A dilute Ga impurity in WGe2 (tungsten digermanide) [Pnma, no. 62] was studied in r2SCAN (remark: it replaces Ge), where its enthalpy of dissolution per solute atom at saturation equals 0.06 eV and its volume change of the host lattice equals -0.2 Å³ per solute atom.

A Zr dopant on an Al site (Zr_Al) in YAG (YAG) (Wyckoff site 16a, x = 0, y = 0, z = 0) was studied in r2SCAN with HSE06 band edges (remark: further charges may be stable), where its ε(+/0) − E_v equals 5.32 eV and its E_c − ε(+/0) equals 0.94 eV.